DFT results

Calculations on one impact of a neutral 25 eV Br atom on Si(100)-(2×1) with Br-saturated dimers (1 Br on each dimer Si) (incidence normal to the surface, impact site 0.1 Å from the uppermost Si atom, passing 0.77 Å from Br sitting 2.1 Å above the top and 0.10 Å from Si sitting at the top, target at 0 K, depths relative to the host's topmost atom, positive down) with r2SCAN molecular dynamics (remark: one trajectory, not a mean) yield a kinetic energy of the slab (at 1.2 fs) of 0.00 eV, a kinetic energy of the slab (at 9.2 fs) of 0.00 eV, a kinetic energy of the slab (at 17.3 fs) of 0.00 eV, a kinetic energy of the slab (at 25.4 fs) of 0.02 eV, a kinetic energy of the slab (at 34.2 fs) of 1.38 eV and a kinetic energy of the slab (at 37.3 fs) of 4.29 eV.